Computed values

[HSE06+MBD-FI (on r²SCAN+rVV10's structures)] Sn2O3 (#148), scheme: MBD-FI, parts: layers: interlayer binding energy (HSE06+MBD-FI) = 13.4 meV/Å^2